Task: estimate the r2SCAN+rVV10 result for a suspended 6-cation-layer-thick TiO2 membrane cut parallel to the (101) plane of anatase (I41/amd) (2 × 1 lateral supercell, no passivation, Mg_Ti ×1 and V_O ×1 per 39 Å² cell, dopants in the outermost cation plane) (remark: not checked against measurements).
Answer: solution energy (taking up rock-salt MgO and giving off rutile TiO2) 0.735 eV per Mg and change in the vacuum level difference across the slab relative to the undoped slab (surface closer to the dopants minus surface farther away) -0.51 eV

Q: What does one-shot HSE06 on r2SCAN+rVV10 orbitals and geometries give for a vacuum-separated ZrO2 (001) slab containing 6 cation planes and constructed from the non-centrosymmetric orthorhombic structure (space group Pca2_1) (polar c axis, 1×2 supercell, 2 OH⁻ adsorbed on the positive surface and as many H⁺ on the negative, 1 Mg substituting for Zr and 1 O vacancy, all per 53 Å² cell, dopants in the central layers) (remark: not checked against measurements; the doped film is only metastable; includes a rearrangement of a face)?
A: The solution energy of Mg taking up rock-salt MgO and giving off monoclinic ZrO2 is 0.451 eV per Mg.

Q: What does one-shot HSE06 on r2SCAN+rVV10 orbitals and geometries give for an isolated slab of 6 cation layers cut parallel to the (100) plane of β-Ga2O3 (space group C2/m) (hkl in the 12.2 × 3.0 × 5.8 Å setting, 2×1 supercell, unpassivated, 2 Mg-substituted Ga sites and 1 O vacancy per 35 Å² cell, dopants in the second cation layer) (remark: not checked against measurements)?
A: The solution energy (taking up rock-salt MgO and giving off β-Ga2O3) is 0.775 eV per Mg.